Computed values

According to DFT-PBE, rhombohedral HgZnTe2 in R3m, #160 (under biaxial strain of -1% in the (0001) plane) has a unit-cell edge length a of 4.479 Å, a c-axis lattice parameter of 22.39 Å, a density ρ of 6.673 g/cm^3, a nearest-neighbor distance averaged over all atoms of 2.717 Å, a min. Te–1NN distance of 2.664 Å and a distance from tellurium to the furthest atom in its first coordination sphere of 2.841 Å.

According to PET-MAD-S 1.6 (machine-learned potential), GeSi5C5Sn in Pm (-1% biaxial strain in the (001) plane) has a volume of 12.3 Å³/atom.